Calculated properties

According to rVV10+SOC, the (001) surface of NbVB (I4/mmm) (6.5 Å film) has a workfunction of 3.86 eV.